Si3H8* → SiH3SiHSiH3* + H* on the Ni-terminated (100) surface of δ-Ni2Si (b < a < c setting) with 5.7 CO/nm² preadsorbed, slab area 1.05 × 10⁻¹⁴ cm² per cell / rev-vdW-DF2 (remark: this method missed its lab check on clean surfaces' barriers; the layer rearranges into a higher form than its reference, and a lower one may exist; it may split as it lands) / activation barrier from the adsorbed reactant: 0.39 eV
reaction ScCp3* → ScCp2* + (Cp)* on Al/Sc-terminated Al3Sc(111) precovered with 6.9 H per nm², slab area 2.03 × 10⁻¹⁴ cm² per cell / optB88-vdW//rev-vdW-DF2 (remark: the same calculation in rev-vdW-DF2 missed its lab check on clean surfaces' barriers; the surface itself rearranges; the search may have missed a lower arrangement of the layer; only an estimate, as no saddle converged) / activation barrier from the adsorbed reactant: 0.19 eV